First-principles data

Formula  System  Method  Remark  Result
substitutional niobium on an tantalum site in a-Ru37Ta37N26  averaged over sites  PBEsol on r²SCAN geometries  not checked against measurements; a learned potential made the glass; only 2 sites gave a value; sites were chosen for an easy hop of the host's atom  binding energy with an adjacent tantalum vacancy, positive when binding is favorable -0.06 eV; migration energy for exchange with a neighbouring Ta vacancy 1.51 eV; ΔQ relative to Ta self-diffusion (ΔEm − Eb, vacancy mechanism, Eb > 0 for attraction) 0.01 eV
substitutional magnesium on an tantalum site in a-Ta40W35Si25  averaged over sites  RPBE on r²SCAN geometries  not checked against measurements; a learned potential made the glass; only 1 site gave a value; sites were chosen for an easy hop of the host's atom  binding energy with an adjacent tantalum vacancy, positive when binding is favorable 0.29 eV; migration energy for exchange with a neighbouring Ta vacancy 0.15 eV; ΔQ relative to Ta self-diffusion (ΔEm − Eb, vacancy mechanism, Eb > 0 for attraction) -1.39 eV
substitutional silicon on an tantalum site in a-Ni50Ta50  averaged over sites  PBEsol on r²SCAN geometries  not checked against measurements; a learned potential made the glass; some hops differ from the host atom's; only 2 sites gave a value; sites were chosen for an easy hop of the host's atom  binding energy with an adjacent tantalum vacancy, positive when binding is favorable -0.16 eV
Nb on Ta's site in amorphous Cu50Ta50  mean over sites  PBEsol on r²SCAN geometries  not checked against measurements; a learned potential made the glass; only 2 sites gave a value; sites were chosen for an easy hop of the host's atom  binding energy with an adjacent tantalum vacancy, positive when binding is favorable 0.00 eV; migration energy for exchange with a neighbouring Ta vacancy 0.31 eV
substitutional silver on an tantalum site in a-Ta50N32O18  averaged over sites  PBEsol on r²SCAN geometries  not checked against measurements; a learned potential made the glass; some hops differ from the host atom's; only 2 sites gave a value; sites were chosen for an easy hop of the host's atom  binding energy with an adjacent tantalum vacancy, positive when binding is favorable -0.04 eV